## substrate-free film of 8 cation planes cut parallel to (100) from a halite-type MgO crystal (Fm-3m), 2×2 surface unit cell, area 35 Å², H2O adsorbed on both sides, 4 on each
one-shot HSE06 on r²SCAN+rVV10 orbitals and geometries results
remark: this method missed its lab check; sensitive to the arrangement of H; the k-mesh can miss a band edge
ionisation energy (from the bulk band edge, mean of both faces): 5.76 eV

## β-gallia (C2/m), C_O, O site (CN = 3, 2 tetrahedral Ga neighbors), Q = +4, C off-site after relaxation (≈ interstitial + adjacent vacancy), w/o free-carrier scattering, directional avg.
HSE06 (partly with r²SCAN force constants) + T-matrix and Boltzmann transport results
remark: the same calculation in r2SCAN missed its lab check on dopants that give free carriers; the defect's scattering is probably a little low; rough, as an atom is too loosely held to be harmonic
threshold defect concentration (lowering the lattice thermal conductivity at 300 K by 10%): 5.8e+18 cm⁻³
threshold defect concentration (lowering the lattice thermal conductivity at 300 K by 50%): 9e+19 cm⁻³